DFT results

Mg3Ga2SnO8 [Cm], neutral O vacancy (site 2 of 8), 28-atom cell, from the pure elements
functional: r2SCAN+D3(BJ)-ATM
formation enthalpy: 5.13 eV

YHfNi₂Al₄ [Amm2, no. 38]
functional: AM05
density of electronic states g(E) within roughly 0.2 eV on either side of the Fermi level: 0.290 states/eV per atom

Ga₅AlP₃As₃ [P3m1, no. 156], neutral H in an interstitial position, periodic cell with 36 atoms
functional: r²SCAN
greatest distance moved by any host atom: 0.466 Å

Pd₅Au (010) [C2/m, no. 12], 12.4 Å thick film
functional: GGA-PBEsol
vacuum work function: 4.90 eV